At the LAK on r2SCAN geometries level, an O atom (neighbours Ga at 1.84 Å (which has 4 O), Zn at 1.97 Å (4 O), In at 2.08 Å (3 O); 2.93 Å from the defect) at an O vacancy holding one H (charge -1; as H on metal; the missing O was bonded to 1 In and 3 Zn; nearest metals In at 1.6 Å, In at 1.8 Å, Zn at 2.0 Å, Zn at 3.6 Å and In at 3.9 Å) in a-InGaZnO₄ cooled at a rate of 270 × 10¹² K/s (remark: such values missed their lab check; a learned potential made the glass; metals trap two of the electrons, and in HSE06 such forms are almost never as stable as charge +1; includes a lasting rearrangement of the glass) shows a quadrupole coupling C_Q of ¹⁷O of 4.62 MHz and a field-gradient asymmetry η of 0.58.